Simulation summary

formula; system; method; remark; activation barrier (from the adsorbed state) [eV]; transition-state energy (relative to the separated reactants) [eV]
amorphous SiO2 film surface with an areal OH density of 4.1/nm²; reaction OH* + tBuCOOH → O2CtBu* + H2O (tBuCOOH = pivalic acid), 1.45 nm² cell; r²SCAN+rVV10; "this method missed its lab check on barriers; one patch of a glass that a learned potential made; the saddle covers only part of the step; the slab has a lower form"; 1.21; -0.11